hexagonal ordered Ta<sub>0.5</sub>Nb<sub>0.5</sub>Mo<sub>2</sub>P<sub>3</sub> (space group P-6m2, hexagonal), neutral Mo-on-Ta antisite, 48-atom cell, μ<sub>i</sub> = μ<sub>i</sub>(pure element) by DFT (r2SCAN) => energy of formation 0.48 eV
monoclinic Hf<sub>3</sub>S<sub>2</sub>SeTe<sub>3</sub> (space group Cm, monoclinic), neutral Te-on-S antisite (site 2 of 2), 27-atom cell, μ<sub>i</sub> = μ<sub>i</sub>(pure element) by r²SCAN+D3(BJ) => energy of formation 1.32 eV
Nb2RhCo (space group P4/mmm), neutral Nb vacancy, 32-atom cell, from the pure elements by DFT (LDA) (remark: doubtful: it includes the strain energy of another functional's geometry) => energy of formation 2.63 eV
AuCu2In (space group I-4m2), neutral In-on-Au antisite, 36-atom cell, from the pure elements by DFT-PBEsol => energy of formation 0.80 eV
monoclinic copper(I) telluride (space group C2/m, monoclinic), neutral Te-on-Cu antisite (11-fold site), Cu-rich case, periodic cell with 24 atoms by r²SCAN+D3(BJ)-ATM (remark: doubtful: it includes the strain energy of another functional's geometry) => energy of formation 2.34 eV
monoclinic ordered In<sub>0.5</sub>Al<sub>0.5</sub>P<sub>0.375</sub>As<sub>0.625</sub> (space group Cm, monoclinic), neutral As-on-P antisite (next to 3 Al and 1 In), 32-atom cell, μ<sub>i</sub> = μ<sub>i</sub>(pure element) by PBEsol+D3(BJ) (remark: doubtful: it includes the strain energy of another functional's geometry) => energy of formation 0.09 eV
monoclinic SnAg<sub>2</sub>SbTe<sub>4</sub> (space group P2/m, monoclinic), neutral Sn vacancy defect, 32-atom cell, μ<sub>i</sub> = μ<sub>i</sub>(pure element) by DFT (LDA) (remark: doubtful: it includes the strain energy of another functional's geometry) => energy of formation 1.68 eV
Ca2Ag (space group Pnma), neutral Ca-on-Ag antisite, 24-atom cell, Ca-rich by DFT (LDA) (remark: doubtful: it includes the strain energy of another functional's geometry) => energy of formation 0.75 eV